Calculated properties

Si₂Ge-back-bonded Ge dangling bond near the interface of SiO2 with strain-free Si0.25Ge0.75(001), 0.9 Å into the Si0.25Ge0.75 from interface 1, total charge 0, reaction: Ge-H + H′2 → Ge-H′ + HH′
functional: HISS
remark: one path at one site in one model; the products have a lower arrangement; the same calculation in HSE06 missed its lab check
relative energy of the final state (zero = neutral passivated site alone + H2 gas): 0.72 eV

amorphous 1:3:6 indium-gallium-zinc oxide, Ga atom (bonded to 4 O at 1.79 to 1.89 Å), quenched structure 5, no defects
functional: HSE06 on r2SCAN geometries
remark: such values missed their lab check; a learned potential made the glass; the sign means little, as η is near 1
gallium-71 quadrupolar coupling C_Q: -21.3 MHz

[Ba(C3H2O4)(H2O)6] = [Ba(C3H2O4)(OH)(H2O)5]⁻ + H⁺ in aqueous solution, ligand, in any protonation state: malonate
functional: r2SCAN-D4/SMD//B3LYP-D4 with 12 explicit outer waters
remark: the same calculation in ωB97M-V/SMD missed its lab check; the method's mean absolute error on like measurements is 2.6 log units; a species may have a lower form
acid ionization constant (pK_a) at 25 °C: 10.0

InGaZnO4 quenched into the amorphous state at 270 K ps⁻¹, mean spectrum of 8 random O atoms, non-defective cell, melt-quench realization 5, spectrum broadened by 1 eV, photon energies calibrated using the experimental ZnO peak
functional: LAK with a full core hole on r2SCAN geometries
remark: not checked against measurements; a learned potential made the glass
O K-edge XANES peak height (absolute cross section, peak 1 of 2): 0.98 Mb
cross section at the 2nd of 2 maxima in the O K-edge NEXAFS: 0.63 Mb

Cd-substituted InAlP2 (P-4m2, 12.5% of the In sublattice, dopant concentration 1.4×10²¹ cm⁻³), ordered alloy, periodically repeated neutral dopants, lattice constants fixed at the undoped r2SCAN values, no SOC
functional: LAK on r2SCAN geometries
remark: the same calculation in HSE06 missed its lab check
calculated ΔE_g (undoped host, same hole density, jellium background): 0.048 eV
optical mass m_opt with the acceptors replaced by host atoms and jellium at the same hole count: 0.740 m₀
unscreened plasma energy of the pristine host with as many holes and a uniform compensating background charge: 1.59 eV

amorphous In-Ga-Zn oxide (In:Ga:Zn = 4:1:1), In atom (bonded to 4 O; to 5 O without the defect; 2.69 Å from the defect) at an O vacancy (charge +2; the missing O was bonded to 4 In; nearest metals In at 2.2 Å, In at 2.4 Å, In at 2.5 Å, In at 2.7 Å and In at 3.6 Å)
functional: r2SCAN
remark: such values missed their lab check, which had only other elements; a learned potential made the glass
¹¹⁵In nuclear quadrupole coupling constant (C_Q): 328 MHz
EFG asymmetry parameter η: 0.64

the reaction NO* → N* + O* on Al-terminated D023-ZrAl3(110)
functional: rev-vdW-DF2
N-O separation at the saddle point for the dissociating bond: 1.72 Å
abs(ν_imag) at the TS, rigid slab: 505 cm-1
total net Bader charge of the adsorbed species in the TS geometry: -2.62 e
E_ZPE(TS) − E_ZPE(IS): -0.05 eV

adsorbate-free GaN(10-10), band of the symmetric C-H stretch of CH3 bonded to Si (the lower in wavenumber of 2 such; one mode per cell) at the reacting site after the step SiMe3(NMe2) → SiMe3* + NMe2*, 1.0 nm² per periodic cell
functional: PBEsol
remark: not checked against measurements; the product may have lower forms
infrared band strength per cell for out-of-plane polarisation: 12 km/mol

single Cl2 molecule on free-standing graphene with a 6-atom ring vacancy
functional: RPBE-D3(0) on r2SCAN+rVV10 geometries
remark: r2SCAN+rVV10 missed its lab check on the few such cases measured; one such state, which may not be the lowest
E(dissociated, chemisorbed) − E(free gas + sheet): -5.11 eV

densified amorphous SiO2, reaction Si-O + NH3 → Si-NH2 + H-O of one molecule with one Si-O bond, at one 1.62 Å bond picked as typical, with the attacked Si bonded to 4 O, and the leaving O to 2 Si at an angle of 137° to the bond
functional: r2SCAN+rVV10
remark: barely checked against measurements; the glass is a bond-switching model; other bonds change too; probably about 0.2 eV too low, to judge by coupled cluster on molecules; includes the molecule's move from another atom, where it may react more easily; the attacked bond doesn't fully break
transition-state energy above the molecule's lowest state beside the bond: 2.35 eV

amorphous In-Ga oxide (In:Ga = 3:1), In atom (bonded to 6 O; 3.74 Å from the defect) at interstitial H (charge -1; as H on metal; nearest metals In at 1.7 Å, In at 2.1 Å, In at 2.9 Å, Ga at 3.0 Å and In at 3.6 Å)
functional: LAK on r2SCAN geometries
remark: such values missed their lab check, which had only other elements; a learned potential made the glass; usually not the lowest form at this charge; includes a lasting rearrangement of the glass
¹¹⁵In nuclear quadrupole coupling constant (C_Q): -241 MHz

Si, substitutional cadmium impurity, μ_tot(q = 0) = 2 μB, μ_tot(q = -1) = 1 μB
functional: HSE06
remark: the spin is unsure; the carrier changes its orbital on the way; from an extrapolated curve; such barriers missed their lab check, and real ones can be far lower
height of the crossing point above the initial-state minimum in the configuration coordinate diagram, hole capture at q = -1: 0.42 eV

Pca2₁ HfO2 with Mg on 6.25% and Mo on 6.25% of the cation sites, zero stress, single Hf28Mg2Mo2O64 SQS, homogeneous polarization switching via Pbcm, O ions crossing the cation planes
functional: r2SCAN+rVV10
remark: not checked against measurements
polarization reversal barrier: 143.6 meV per formula unit
E_reversed − E_initial (dopants fixed in place): 3.4 meV per formula unit
P_s = ΔP/2 along the c axis: 69.0 μC cm⁻²

bare Mo(110), surface Mo atom (bonded to 10 Mo, and to O of the adsorbate; 0.2 Å above the adsorbate-free surface's top heavy atom; one of 3 alike) beside intact adsorbed Hf(OEt)4, coverage 0.65 per nm²
functional: r2SCAN on r2SCAN+rVV10 geometries
Bader charge on Mo in the ground state: 0.29 e
Mo Bader charge (core-hole state, incl. hole charge): -0.16 e
spread of the Mo 3d5/2 initial-state shifts across like atoms (highest minus lowest): 0.20 eV

amorphous In-Ga oxide (In:Ga = 1:2), Ga atom (bonded to 4 O; 3.95 Å from the defect) at an O vacancy (charge 0; the missing O was bonded to 2 In and 2 Ga; nearest metals Ga at 1.5 Å, In at 1.8 Å, In at 2.2 Å, Ga at 2.5 Å and Ga at 3.7 Å)
functional: r2SCAN
remark: not checked against measurements; a learned potential made the glass; with the core hole its sign may differ
ΔE_B(Ga 1s, initial state) with respect to the pristine-film Ga average: 0.13 eV
initial-state ΔBE(Ga 1s) vs. the same atom without the defect: -0.05 eV

polar o-ZrO2 with 6.25% of the cations replaced by Nd and 1.56% of the O sites left vacant as compensation, film orientation (001), biaxial strain -2%, alloy model: one Zr30Nd2O63 SQS, domain state: single, tensor axes: 1 = long axis, 3 = P direction from the fluorite reference
functional: r2SCAN+rVV10
remark: not checked against measurements
stress-form piezoelectric constant (e33): -1.26 C/m2
stress-form piezoelectric constant (e31): -0.89 C/m2
stress-form piezoelectric constant (e32): -2.30 C/m2
stress-form piezoelectric constant (e15): -0.03 C/m2
stress-form piezoelectric constant (e24): 0.84 C/m2